| Crystal | Symmetry | Theory | Remark | Calculated band gap [eV] |
|---|---|---|---|---|
| CdZnI4 | I41cd | HSE | - | 3.50 |
| NaDyF4 | P1 | HSE | 4f levels left out | 9.71 |
| Li2CuTaS4 | P-42m | HSE | - | 3.36 |
| Mg4BeSi10O25 | Cmme | DD-r2SCANH | - | 9.69 |